[r2SCAN+rVV10] bare Cu(111), trichloro(cyclopentadienyl)hafnium adsorbed on a full inhibitor layer of aniline (bound by aniline → C6H6N* + ½ H2; 5.4 per nm²), less one molecule per cell,, 1.48 nm² cell (remark: not checked against measurements): molecular E_ads, negative for exothermic adsorption = -0.55 eV